Computed values

Al2AuPd in No. 164 was studied in DFT (PBEsol), where its formation energy equals -0.51 eV/atom.
Within DFT (PBEsol), Sn2Gd2O7 in No. 12 is found to have a formation energy of -2.50 eV/atom.
Pt4S5Te3 in No. 6 was studied in PET-MAD-S 1.6 (machine-learned potential) (remark: doubtful: it includes the strain energy of another functional's geometry), where its formation energy equals -0.43 eV/atom.
Within DFT (PBEsol), Au8Ba2Bi3Sb in Pm is found to have a formation energy of -0.29 eV/atom.
Al5W2Ti in No. 123 was studied in r2SCAN meta-GGA, where its formation energy equals -0.20 eV/atom.
Within PBEsol+D3(BJ), CsS3Cl in No. 160 (remark: doubtful: it includes the strain energy of another functional's geometry) is found to have a formation energy of -0.50 eV/atom.
C18H4Br4N4S4 in P-1 was studied in r2SCAN+D3(BJ), where its formation energy equals 0.07 eV/atom.
HfZnGa2 in P4/mmm was studied in DFT-LDA, where its formation energy equals -0.45 eV/atom.